Computed values

Crystal & Space group & System & Theory & Remark & Result \\
\hline
CoNi2Al3 & P-3m1 & (10-10) surface, 7.0 Å film & MEAM (force field) & - & surface energy 1.62 J/m² \\
GeSb$_2$Te$_4$ & R-3m & (0001) surface plane, 12.9 Å thick film & PET-MAD-S 1.6 (machine-learned potential) & - & surface energy 0.41 J/m² \\
AgInCr4Se8 & F-43m & neutral Se vacancy (next to 3 Cr and 1 In), 28-atom cell & PBEsol & doubtful & density of states within about 0.4 eV of the Fermi level 0.170 states/eV per atom; spin polarisation near the Fermi level 74.94 % \\
CaAg & Cmcm & (010) surface plane, 17.1 Å thick film & r²SCAN & doubtful & density of states within about 0.2 eV of the Fermi level 0.635 states/eV per atom \\
Al$_3$Ni & Pm-3m & - & PBE & - & volume 14.2 Å³ per atom \\
InGa$_2$SbAs$_2$ & P3m1 & (11-20) surface plane, 4.3 Å thick film & PBE & - & surface energy 0.35 J/m² \\
ordered In$_{0.25}$Ga$_{0.75}$Sb & P-43m & - & SevenNet-l3i5 (machine-learned potential) & - & formation energy -0.13 eV per atom \\
skippenite (Bi$_2$Se$_2$Te) & R-3m & nanosheet, 3L & r2SCAN+rVV10 & - & electron affinity 4.78 eV \\